First-principles data

Within r²SCAN+rVV10, La4 Pd2 Te8 Th1 in I-4 is found to have a magnetic moment of 0.00 μB per atom.
Al2 S4 Sn1 in P4_32_12 was studied in r²SCAN+rVV10, where its shear modulus equals 22 GPa and its Young's modulus equals 52 GPa.